First-principles data

Compound & Case & Functional & Remark & Result \\
\hline
acid attack by aqueous H₃O⁺ on the silicon nitride model cluster Si(NH₂)₂(OH)-NHSiH₃ with hydrolysis of its Si–N bond & no further explicit waters, etchant at 1 mol/L, an alternative to the lowest path found, associative path & r²SCAN-D4/SMD//B3LYP-D4 & this method missed its lab check; with so few waters the separated reactants lie too high, so the etchant seems too reactive; ωB97M-V's Si-N barriers are far below those from measured etch rates & Gibbs energy of activation at 25 °C taken as the largest increase from the reactants or any preceding minimum 123.8 kJ/mol \\
aqueous-phase reaction of H2O with GeH(GeH₃)F-GeH₃ (Ge cluster model) that breaks the Ge-Ge bond & 3 further explicit waters, in pure water, associative path & ωB97M-V/C-PCM//B3LYP-D4 & this method missed its lab check; ωB97M-V's barriers for Ge and SiGe are far above those from measured etch rates & Gibbs energy of activation at 25 °C taken as the largest increase from the reactants or any preceding minimum 152.8 kJ/mol; log10(k_Eyring/s⁻¹) per bond at 25 °C in pure water -14.0 \\
HF-induced Sn–O bond scission in Sn(OH)₃-OSi(OH)₃ (a cluster representing tin silicate) in water & 3 further explicit waters, etchant at 1 mol/L, a path on which the metal first binds the new group & ωB97M-V/SMD//B3LYP-D4 & this method missed its lab check; the metal has fewer neighbors than in many solids, so may react far more easily than its film; the metal may hold too few waters; ωB97M-V's barriers on metals are below measured ones; forms with a further bridge, which can be much lower, were left out & Gibbs free energy barrier at 25 °C (largest rise from the reactants or any preceding minimum, including off-path minima) 48.2 kJ/mol; log10 k (Eyring, per bond, k in s⁻¹, 25 °C, 1 M etchant) 4.4 \\
the aqueous cleavage of the Ge-H bond of GeF3-H by HF & 3 further explicit waters, etchant at 1 mol/L, an alternative to the lowest path found, associative path & r²SCAN-D4/SMD//B3LYP-D4 & this method missed its lab check; rough, as a constrained structure stands in for a saddle; ωB97M-V's barriers for Ge and SiGe are far above those from measured etch rates & Gibbs energy of activation at 25 °C taken as the largest increase from the reactants or any preceding minimum 74.9 kJ/mol \\